DFT results

Within DD-PBE0 on HSE06 geometries, Si_Al-C_N in aluminum nitride AlN (charge +1, spin 1/2, about Cs symmetry, nucleus: Al with 4 N at 1.88 to 1.93 Å, 4.81 Å from the atom with the most spin) is found to have a quadrupole coupling eQVzz/h of ²⁷Al of 4.47 MHz and a net spin on the atom (in its Voronoi cell) of 0.005 electrons. Mg_Al-Mg_Al in theta-Al2O3 in C2/m, no. 12 (charge 0, spin 1, on the Al site with 6 O at a mean 1.93 Å and the Al site with 6 O at a mean 1.93 Å, about Ci symmetry, nucleus: Al with 6 O at 1.87 to 1.96 Å, 1.96 Å from the atom with the most spin, mean of 2 alike) was studied in r²SCAN on HSE06 geometries, where its quadrupole coupling eQVzz/h of ²⁷Al equals 3.93 MHz and its net spin on the atom (in its Voronoi cell) equals -0.006 electrons.